Computed values

r2SCAN+rVV10 run on trigonal aluminium monotelluride (AlTe) in P3̄m1, (0001)-oriented surface finished: VBM depth below vacuum = 5.15 eV
r2SCAN+rVV10 run on orthorhombic Sc₂PbSe₄ in Pnma finished: ΔEf = -1.59 eV per atom
band alignment (HSE06, as a correction to r2SCAN+rVV10) run on stibioclaudetite (SbAsO₃) in P2₁/c, (010)-oriented surface finished: CBM energy above the H⁺/H₂ level at pH 7 (HSE06) = 2.28 eV, HSE06 driving force for water oxidation at pH 7 = 0.96 eV, lower of the HER and OER driving forces at pH 7 for the most stable facet (HSE06) = 0.96 eV
r2SCAN run on tetragonal Al₄₇RhSc₁₆ in I4/mmm finished: ΔEf = -0.50 eV per atom
r2SCAN run on Nb2PdSn in Immm finished: total magnetic moment per atom = 0.00 μ_B/atom
r2SCAN run on (010)-oriented orthorhombic AlZnHf surface in Cmmm finished: WF = 4.03 eV
HSE06+D3 run on β-GaO(OH) in Pmn21 finished: theoretical band gap = 5.42 eV [experimental value: GaO(OH) (α, orthorhombic, Pnma): optical gap = 5.27 eV (direct allowed, sol-gel film on quartz annealed at 300 C, UV-VIS absorption)]
HSE06 run on orthorhombic thallium calcium chloride (TlCaCl₃) in Cmcm finished: theoretical band gap = 5.13 eV
HSE06 with spin-orbit coupling where it matters, at 300 K run on tetragonal InZn₂AgTe₄ in I4̄2m finished: valence-band DOS effective mass md* from HSE06 = 0.40 m_0
HSE06 run on Na2Pb(C2O4)2 in C2/c finished: theoretical band gap = 4.57 eV
r2SCAN run on Nb3SiC in Cmcm, interstitial F finished: binding energy Eb of one inserted F atom = 1.25 eV, relaxation volume of one F interstitial = 8.7 Å^3, change in total magnetic moment of the cell on adding one F atom = 0.00 Bohr magnetons
r2SCAN run on BaMgO2 in P3121 finished: ΔEf = -2.81 eV per atom
r2SCAN+rVV10 run on tetragonal BeZnO₂ in I4̄2d finished: ΔEf = -2.30 eV per atom
r2SCAN+rVV10 run on tetragonal Si₃C in P4̄m2 finished: theoretical density = 2.73 g/cc, energy above the lowest-energy combination of other phases = 410 meV/atom, E_coh = 5.29 eV per atom, DOS(EF) = 0.08 per eV per atom
r2SCAN+rVV10 run on tetragonal magnesium dicarbide (MgC₂) in P4₂/mnm finished: elastic shear modulus = 29 GPa, modulus of elasticity = 79 GPa
r2SCAN run on LiNi3Ga4 in Im-3m, (211) surface, no spin finished: WF = 3.96 eV
HSE06 run on monoclinic Ca₅Si₂N₆ in C2/c finished: theoretical smallest direct gap = 3.54 eV, theoretical density = 3.07 g/cc, energy above the lowest-energy combination of other phases = -34 meV/atom
r2SCAN+rVV10 run on (103)-oriented tetragonal AlGaZnS₄ surface in I4̄ finished: surface energy σ = 0.86 J m⁻²
HSEsol run on Mg8Cd15SnSe16S8 in P1 finished: theoretical energy gap including spin-orbit interaction = 1.31 eV, theoretical density = 4.64 g/cc, energy above the lowest-energy combination of other phases = 65 meV/atom
r2SCAN run on TlSc4S3 in P63/mmc finished: elongation of the Wulff shape = 1.32, flatness of the Wulff construction = 1, percentage area of the main crystallographic form in the equilibrium habit = 34 %, area-averaged γ of the equilibrium crystal shape (ECS) = 1.01 J m⁻², formation energy of a 5 nm nanoparticle = -1.536 eV per atom, equilibrium crystal shape (ECS) sphericity Ψ = 0.93
r2SCAN run on paralstonite barium calcium carbonate finished: self-trapped hole (STH) level above Ev = 1.94 eV, self-trapping energy of the hole polaron = 0.831 eV
r2SCAN run on (001)-oriented tetragonal Ti₄SrBa₃O₁₂ surface in I4mm finished: surface energy σ = 1.12 J m⁻²
r2SCAN run on SrPtIn4 in Cmcm finished: mean atomic volume = 24.6 A^3/atom
r2SCAN+rVV10 run on trigonal Ga₄K₂O₇ in P3̄1m finished: K0 = 146 GPa